With Boltzmann equation in the hybrid HSE06, we obtain for Ga₂ZnIr₂RuGe₂ (No. 34) (temperature: 300) (remark: k-mesh untested) a directionally averaged HSE06 κL at 300 K of 1.71 W m⁻¹ K⁻¹, a lowest directional lattice thermal conductivity at 300 K from the Boltzmann transport equation with HSE06 of 1.47 W m⁻¹ K⁻¹ and a lattice thermal conductivity anisotropy ratio κ_max/κ_min at 300 K (BTE, HSE06) of 1.36.
With Boltzmann equation in the hybrid HSE06, we obtain for AlCuSi₂As₄ (No. 82) (temperature: 300) a directionally averaged HSE06 κL at 300 K of 29.2 W m⁻¹ K⁻¹, a lowest directional lattice thermal conductivity at 300 K from the Boltzmann transport equation with HSE06 of 26.78 W m⁻¹ K⁻¹, a lattice thermal conductivity anisotropy ratio κ_max/κ_min at 300 K (BTE, HSE06) of 1.13, a mean ratio of phonon linewidth to phonon frequency at 300 K from the Boltzmann equation with HSE06 force constants of 0.51 % and a proportion of lattice thermal conductivity due to interband phonon tunnelling at 300 K (Boltzmann transport, HSE06) of 0.35 %.
With Boltzmann equation in the hybrid HSE06, we obtain for orthorhombic calcium metatantalate (temperature: 300) a directionally averaged HSE06 κL at 300 K of 5.13 W m⁻¹ K⁻¹, a lowest directional lattice thermal conductivity at 300 K from the Boltzmann transport equation with HSE06 of 3.32 W m⁻¹ K⁻¹, a lattice thermal conductivity anisotropy ratio κ_max/κ_min at 300 K (BTE, HSE06) of 2.54, a mean relative phonon linewidth at 300 K (HSE06) of 2.2 % and a proportion of lattice thermal conductivity due to interband phonon tunnelling at 300 K (Boltzmann transport, HSE06) of 11.00 %.
Calculations on GaAl3N4 (Pmn21) (temperature: 300) with Boltzmann equation in the hybrid HSE06 yield a directionally averaged HSE06 κL at 300 K of 120.2 W m⁻¹ K⁻¹, a lowest directional lattice thermal conductivity at 300 K from the Boltzmann transport equation with HSE06 of 112.29 W m⁻¹ K⁻¹, a lattice thermal conductivity anisotropy ratio κ_max/κ_min at 300 K (BTE, HSE06) of 1.13, a mean ratio of phonon linewidth to phonon frequency at 300 K from the Boltzmann equation with HSE06 force constants of 0.26 % and a proportion of lattice thermal conductivity due to interband phonon tunnelling at 300 K (Boltzmann transport, HSE06) of 0.19 %.